Nb2Co (No. 140) was studied in DFT-PBEsol, where its electronic density of states near the Fermi level (within about 0.2 eV) equals 0.893 states/eV per atom.
Within HISS+SOC, the (110) surface of VRuRhZn (F-43m) (4.2 Å film) (remark: doubtful) is found to have an electronic density of states near the Fermi level (within about 0.2 eV) of 0.444 states/eV per atom.
Within DFT-r2SCAN, a (100) film of NbPd8 (about 8 Å thick ({110} on the underlying cubic axes), with Ag for the outermost Pd) is found to have an electronic density of states near the Fermi level (within about 0.2 eV) of 0.437 states/eV per atom.
A sheet of ScTe3 (Cmcm) (2 layers) was studied in DFT (LDA), where its electronic density of states near the Fermi level (within about 0.2 eV) equals 0.269 states/eV per atom.
Within HSE12s, the Ca2PtAu(0 1 0) surface (No. 38) (5.8 Å film) is found to have an electronic density of states near the Fermi level (within about 0.2 eV) of 0.376 states/eV per atom.
the La6NiSn2(1 1 1) surface (No. 225) (11.7 Å film) was studied in r²SCAN+rVV10, where its electronic density of states near the Fermi level (within about 0.2 eV) equals 1.279 states/eV per atom.
the bct Sn(1 0 1) surface (No. 139) (7.7 Å film) was studied in WC (remark: doubtful), where its electronic density of states near the Fermi level (within about 0.2 eV) equals 0.509 states/eV per atom.
La2AgIn3 (No. 156) was studied in DFT-r2SCAN, where its electronic density of states near the Fermi level (within about 0.2 eV) equals 0.162 states/eV per atom.
The (100) surface of Ag8Al (I4/mmm) (8.5 Å film) was studied in DFT-PBEsol, where its electronic density of states near the Fermi level (within about 0.2 eV) equals 0.313 states/eV per atom.
the Au3In3Sb(11-20) surface (No. 148) (8.3 Å film) was studied in DFT-HSE06 (remark: doubtful), where its electronic density of states near the Fermi level (within about 0.2 eV) equals 0.297 states/eV per atom.
the TiPdNiAl(1 1 0) surface (No. 216) (8.5 Å film) was studied in vdW-DF-cx, where its electronic density of states near the Fermi level (within about 0.2 eV) equals 0.760 states/eV per atom.
Within DFT-HSE06, the (11-20) surface of ZrTa3Al2C2 (P3m1) (4.7 Å film) is found to have an electronic density of states near the Fermi level (within about 0.2 eV) of 0.426 states/eV per atom.